orthorhombic antipolar ZrO₂ (space group No. 61, Pbca) containing neodymium on 6.25% of its cation sites and charge-balancing oxygen vacancies on 1.56% of its O sites, on a (111) polar-phase template at +2% epitaxial strain, in its own energetically favored orientation, one Zr₃₀Nd₂O₆₃ quasirandom configuration | HSE06 on r2SCAN+rVV10 geometries (remark: not checked against measurements; 4f levels left out) | calculated band-gap energy (counting any defect levels) 5.2 eV
B transport along the (101̄1)/[12̄10] symmetric tilt grain boundary in hexagonal close-packed Ru | GGA-PBEsol (remark: the same calculation in r2SCAN missed its lab check) | excess energy of B on a substitutional site over the most favorable B configuration there 0.27 eV | energy of B in the interstitial position above its ground-state configuration there 0.00 eV
hydroxylated α-Al₂O₃(0001) surface with 15.3 bridging OH groups per nm², band of the Al-O stretch of OH bonded to two Al (3 modes per cell) at the reacting site after the step O-SiMe3* + Al2Me6 → O-Al2Me5* + SiMe4 (earlier: SiMe3(NMe2) binds at O-H and loses NMe2 as HNMe2), cell area 1.4 nm² | r2SCAN+rVV10 (remark: such values missed their lab check in r2SCAN+rVV10; the product may have lower forms; less sure, as it couples to atoms that were held) | ν̃_harm of the band's lowest-wavenumber component 645 1/cm | max. harmonic freq. in the band 687 1/cm | harmonic wavenumber ν̃ probed by a surface-normal electric field 683 1/cm | band position (harmonic, electric vector parallel to the surface) 672 1/cm
pristine TiN (100) facet, adsorbed product of the step AlEt3 → AlEt2* + Et*, θ = 0.86 nm⁻² | r2SCAN on r2SCAN+rVV10 geometries (remark: the product may have lower forms) | work function with the adsorbate present 3.26 eV
amorphous In-Zn-O with In:Zn = 1:2, O atom (bonded to 2 In and 2 Zn; 3.02 Å from the defect) at an O vacancy (charge +2; the missing O was bonded to 3 In and 1 Zn; nearest metals In at 2.2 Å, Zn at 2.2 Å, In at 2.5 Å, In at 2.5 Å and Zn at 3.2 Å) | HSE06 on r2SCAN geometries (remark: such values missed their lab check; a learned potential made the glass; includes a lasting rearrangement of the glass) | electric quadrupole coupling constant C_Q of the O-17 nucleus -4.24 MHz
pristine W(110), Co atom (in C5H5Co; bonded to 5 C, and to 4 W of the surface) of the adsorbed product of the step Co(C5H5)(CO)* → Co(C5H5)* + CO* (earlier: CoCp(CO)2 dissociates at its bond to CO), θ = 0.88 nm⁻² | r2SCAN ΔSCF on r2SCAN+rVV10 geometries (remark: its lab check passed, but had no case like this; its calibration, in a metal, may not carry over; the product may have lower forms; less sure for a transition metal in a compound) | binding energy of the Co 2p3/2 photoemission line (zero at the Fermi level, calibrated using one measured line) 778.72 eV
the gas-phase dissociative electron attachment e⁻ + ScCl2(OtBu) → ScCl(OtBu)⁻ + Cl | ωB97M-V//ωB97X-D3(BJ) (remark: not checked against measurements) | 0 K thermochemical threshold energy 4.21 eV
gaseous WCl5(NEtMe), name: pentachloro(ethylmethylamido)tungsten | G0W0@ωB97X-D3(BJ)//ωB97X-D3(BJ) (remark: not checked against measurements) | binding energy of occupied level 25, counted from the highest, with levels of like energy grouped 28.9 eV
NH₂ adsorbed on Al/Ru-terminated RuAl(110), surface cell area 1.01 nm² | optB88-vdW//rev-vdW-DF2 (remark: not checked against measurements) | average formation energy per adsorbate with respect to NH₃ and H₂ gases, 13.8 adsorbates/nm² -0.14 eV
substitutional Ti on the Ta site 0.6 Å below the N-terminated ε-TaN(101̄1) surface | r2SCAN+rVV10 on rescaled rev-vdW-DF2 geometries (remark: the same calculation in rev-vdW-DF2 missed its lab check on pure metals) | ΔE_sub (Ti from Ti(s), Ta to Ta(s)) -1.32 eV | E_segr from a like site at 3.7 Å depth to this site (negative if exothermic) -0.24 eV
transfer of one hydrogen atom from HCOOH* to the surface, leaving HCOO*, on Mo(110) initially covered with 2.3 EtCp groups/nm², surface cell area 1.75 nm² | harmonic transition-state theory on optB88-vdW//rev-vdW-DF2 (remark: the same calculation in rev-vdW-DF2 missed its lab check on clean surfaces' barriers) | log10 of the forward rate constant in s⁻¹ at 200 °C 9.5 | log10 of the forward rate constant in s⁻¹ at 300 °C 10.1 | log10 of the forward rate constant in s⁻¹ at 400 °C 10.6 | log10 of the site-normalized backward rate constant in s⁻¹ at unit coverages, 300 °C -1.4
α-cristobalite SiO2(101) with 4.9 single silanols per nm², band of the rock of CH3 bonded to N (mixed with the N-C stretch of CH3 bonded to N; antisymmetric deformation of CH3 bonded to N; the highest in wavenumber of 3 such; one mode per cell) at the reacting site after the step O-Hf(C5H5)(NMe2)2* → O-HfH(C5H5)(NMe2)* + MeN=CH2 (earlier: HfCp(NMe2)3 binds at O-H and loses NMe2 as HNMe2), 1.6 nm² cell | GGA-PBEsol (remark: not checked against measurements; the product may have lower forms; rough, from few k-points) | in-plane IR intensity per cell (x + y) 20 km/mol